Simulation summary

Calculations on Al3GaO4 (space group P1) (+1.2% uniaxial strain parallel to [001]) with HSE06 yield a calculated band gap of 3.33 eV.